Computed values

Calculations on tetragonal PtRh2Sb (space group P4/mmm, tetragonal) with DFT-r2SCAN yield a rhodium 4d density of states at the Fermi energy per eV per rhodium atom of 0.98, a platinum 5d density of states at the Fermi energy per eV per platinum atom of 0.61, an antimony 5s density of states at the Fermi energy per eV per antimony atom of 0.002 and an antimony 5p density of states at the Fermi energy per eV per antimony atom of 0.025.